{"formula": "homoepitaxial Pt adatom at a close-packed step on Pt(100)", "xc": "r²SCAN+rVV10", "remark": "the program warned about an electronic state", "distance to the nearest Pt atom (at the step's foot) [Å]": 2.59, "Bader charge (at the step's foot) [e]": -0.04, "magnitude of its Hirshfeld spin moment (at the step's foot) [μB]": 0.00}